Ni3Si [I4/mmm, no. 139], (100)-oriented surface, 3.5-Å-thick slab; DFT-r2SCAN; workfunction: 4.71 eV
MgPb6S7 [P-1, no. 2], Li_i^{0}, supercell size: 28 atoms, reference: pure elements; r2SCAN+SOC (remark: doubtful: it includes the strain energy of another functional's geometry); formation energy: -0.54 eV
Hf2ZrS2Se4, v_Hf^{0} in a sheet, 27-atom host supercell; DFT-HSE06 (remark: doubtful: the cell, or its vacuum, may be too small for this result); ionization energy: 6.55 eV
RuAl3 [P4_2/mnm, no. 136]; DFT-PBEsol (remark: doubtful: two programs disagree under PBEsol); real part of the complex refractive index at 589 nm: 4.448; imaginary refractive index (589 nm): 1.567